Relaxed structures from a DFT study of the aqueous cleavage of the Si-N bond of Si(NH2)3-N(CH3)SiH3 (a cluster model of SiCN) by H3PO4; 3 further explicit waters

They can include metastable forms and fragments. Learned potentials proposed many of the starting structures.

An intermediate (1 C, 21 H, 4 N, 7 O, 1 P and 2 Si atoms, singlet), relaxed in B3LYP-D4 in a continuum of water:
36
pbc="F F F"
C -2.262 2.144 -0.098
N -0.901 1.739 0.273
Si 0.073 2.822 1.203
Si -0.241 0.182 -0.249
N -0.988 -0.743 1.323
N -1.787 -0.487 -1.218
N 0.37 0.912 -1.955
O 2.208 -1.882 1.313
P 1.978 -0.979 0.134
O 0.636 -1.361 -0.672
O 1.319 0.428 0.56
O 3.158 -0.777 -0.776
O 0.438 -3.64 2.322
O -0.536 -3.862 -0.312
O 3.235 1.726 -1.806
H -3.028 1.454 0.302
H -2.399 2.201 -1.194
H -2.499 3.141 0.3
H -0.755 4.034 1.448
H 1.315 3.275 0.52
H 0.476 2.296 2.536
H -1.913 -0.385 1.579
H -1.068 -1.76 1.228
H -2.634 -0.596 -0.651
H -2.068 0.087 -2.02
H -0.25 1.651 -2.298
H 1.309 1.339 -1.866
H 1.105 -2.986 1.981
H 0.452 0.215 -2.702
H 3.344 2.331 -1.058
H -0.386 -0.575 2.134
H 0.962 -4.383 2.657
H -0.278 -3.946 0.631
H -0.11 -3.016 -0.567
H 3.298 0.818 -1.409
H -1.573 -1.418 -1.592
